Calculations on Hf(NH₂)Br₃(ads) → Hf(NH₂)Br₂(ads) + Br(ads) on HfN(100) with mixed Hf/N termination with rev-vdW-DF2 yield a breaking Hf-Br bond distance at the TS of 3.80 Å, a magnitude of the imaginary frequency at the transition state in the rigid-slab approximation of 47 cm^-1, a Q_ads^TS (Bader, net) of -1.03 e and a zero-point energy correction to the forward activation energy of -0.02 eV.